Within HSE06 hybrid DFT, trigonal Nb10Pb7 [P-31m] is found to have a volume of 20.8 Å³ per atom.